Calculated properties

formula; space group; method; remark; formation energy from the elements [eV atom⁻¹]; experimental value
Mg5LaAg4; #123; r2SCAN+D3(BJ)+SOC; doubtful: it includes the strain energy of another functional's geometry; -0.18; -
AlYO3; #12; MS1; doubtful: it includes the strain energy of another functional's geometry; -3.38; AlYO3 (perovskite, Pnma): formation enthalpy -1813.4 kJ/mol, or -3.7589 eV/atom (298 K)
Fe2PtPd; #123; HSE06 hybrid DFT; doubtful: it includes the strain energy of another functional's geometry; -0.41; -
Cs2TeCl4Br2; I4/mmm; rSCAN; doubtful: it includes the strain energy of another functional's geometry; -1.44; -
Na2CdBrCl3; #38; DFT-LDA; -; -1.64; -
Y5PtZn4; #123; AM05; doubtful: it includes the strain energy of another functional's geometry; -0.45; -
Hf4Se5Te3; Pm; r2SCAN+D3(BJ); -; -1.33; -
Rb2Cs2Au8As3P; #21; PET-OMAD-S (machine-learned potential); doubtful: it relaxed to a cell whose proportions differ from the given one's by over 8%; -0.28; -
Ga2Al3SbP4; Cm; r2SCAN meta-GGA; -; -0.55; -
SrZn2As2; I4/mmm; DFT (PBEsol); -; -0.60; -
BaPb2S3; P-3m1; r2SCAN meta-GGA; -; -1.26; -
ScMoCr4; #216; r2SCAN meta-GGA; -; 0.25; -
Ba4HfSn2RuO12; #166; DFT (PBEsol); -; -2.49; -
Pb5CdSe6; #12; optPBE-vdW; doubtful: it includes the strain energy of another functional's geometry; -0.58; -
Ta3Nb3Ga2N2; #8; DFT (PBEsol); -; -0.78; -
Mg4La2PtCu; #38; DFT-LDA; -; -0.42; -
Nb10SeO3; Amm2; r2SCAN+D3(BJ); -; -0.92; -
Be2Zn2CdSSe4; #44; PET-OMat-S (machine-learned potential); -; -0.71; -
NaHg; Cmcm; PET-OMat-S (machine-learned potential); -; -0.26; formation enthalpy -43 kJ/mol (298 K)
Ti8Al; I4/mmm; r2SCAN meta-GGA; -; -0.09; -
Ti3RhIr8; #10; r2SCAN meta-GGA; -; -0.77; -
NbRhAu; #107; DFT-LDA; doubtful: it includes the strain energy of another functional's geometry; -0.31; -
FrK2Ag3Bi2; #166; r2SCAN meta-GGA; -; -0.34; -
Ga3AlP2NAs; #6; rMS-RPBEl; -; -0.27; -
Ta2Nb3V2N7; #156; HSE06 hybrid DFT; doubtful: it includes the strain energy of another functional's geometry; -1.29; -
Ag2SiTe3; #9; MACE-MPA-0 (machine-learned potential); -; -0.10; -
Pb4GeTe5; I4; vdW-DF2; doubtful: it includes the strain energy of another functional's geometry; -0.31; -
Hf3Ga3AlTl5; #22; BEEF-vdW; -; 0.14; -
BeCd3Se4; #215; LAK; -; -0.79; -
Hf2TiTe6; #162; HSE06+D3(BJ); doubtful: it includes the strain energy of another functional's geometry; -0.89; -
Sc8Ir2Cu3AuIn2; #6; DFT (PBEsol); -; -0.59; -
Nb2Sn2TeS5Se2; #8; PET-OMat-S (machine-learned potential); doubtful: it includes the strain energy of another functional's geometry; -0.54; -